Compound  Space group  System  Method  Result
VAl5  R-3c  -1% equibiaxial strain in (0001)  PET-MAD-S 1.6 (machine-learned potential)  strain energy E_s 2.105 meV per atom; half-trace of the in-plane stress tensor (compression negative) -2.371 GPa
TlInN2  Cm  +3% shear deformation between [001] and [010]  PBEsol  strain energy E_s 2.002 meV per atom; tangential stress 1.341 GPa
SrZn2N2  P2/m  ε_[100] = +1.6%, uniaxial  PET-MAD-S 1.6 (machine-learned potential)  strain energy E_s 1.250 meV per atom; uniaxial stress σ (positive in tension) 1.687 GPa
Sn3GeO8  I-42m  +2.4% biaxial strain in the (001) plane  PBEsol  strain energy E_s 15.40 meV per atom; half-trace of the in-plane stress tensor (compression negative) 9.194 GPa
W3S5Te  -  2D sheet, both in-plane lattice constants changed by +1.5%  PET-OMat-S (machine-learned potential)  strain energy E_s 6.102 meV per atom; mean normal membrane stress (tension positive) 2.109 N/m
Sr2FeTaO6  P4/mmm  ε_[100] = +1.5%, uniaxial  MACE-MPA-0 (machine-learned potential)  strain energy E_s 2.170 meV per atom; uniaxial stress σ (positive in tension) 3.459 GPa
K2PtC2  P-3m1  ε_[11-20] = +1%, uniaxial  PET-OMat-S (machine-learned potential)  strain energy E_s 0.236 meV per atom; uniaxial stress σ (positive in tension) 0.300 GPa
zinc-blende Si0.5Ge0.5  -  +1.5% biaxial (001) strain at constant perpendicular cell length  PET-MAD-S 1.6 (machine-learned potential)  strain energy E_s 5.283 meV per atom; half-trace of the in-plane stress tensor (compression negative) 2.541 GPa
CoNiAu2Sn4  C2/m  -4.5% equibiaxial strain in (001)  SevenNet-l3i5 (machine-learned potential)  strain energy E_s 24.72 meV per atom; half-trace of the in-plane stress tensor (compression negative) -4.417 GPa
Si5C3  P-43m  +3% equibiaxial strain in (001)  PBEsol+D3  strain energy E_s 20.72 meV per atom; half-trace of the in-plane stress tensor (compression negative) 8.516 GPa
ordered AlP0.5As0.5  P-4m2  ε_[110] = +2%, uniaxial  MACE-MPA-0 (machine-learned potential)  strain energy E_s 1.954 meV per atom; uniaxial stress σ (positive in tension) 1.456 GPa
ordered GeS0.125Se0.875  Pm  +2.4% equibiaxial strain in (001)  LDA  strain energy E_s 7.463 meV per atom; half-trace of the in-plane stress tensor (compression negative) 2.390 GPa
kesterite-type copper zinc tin sulfide  -  +1.5% strain along the [001] axis, no transverse cell relaxation  PBEsol  strain energy E_s 1.234 meV per atom; uniaxial stress σ (positive in tension) 1.546 GPa
Ti2Mo2CN  Imm2  -1.6% biaxial strain in the (100) plane  PET-OMat-S (machine-learned potential)  strain energy E_s 8.514 meV per atom; half-trace of the in-plane stress tensor (compression negative) -6.927 GPa
orthorhombic calcium titanium oxide  -  ε_[001] = +1%, uniaxial  PBEsol  strain energy E_s 0.790 meV per atom; uniaxial stress σ (positive in tension) 2.450 GPa
CdSnHg2Se4  Pmmm  -4.5% biaxial (001) strain at constant perpendicular cell length  PBEsol  strain energy E_s 52.34 meV per atom; half-trace of the in-plane stress tensor (compression negative) -8.775 GPa